Computed values

r2SCAN+rVV10 gives triclinic GaAl(H₂S)BrCl₅·H₂O (P1) a calculated minimum direct band gap of 4.52 eV.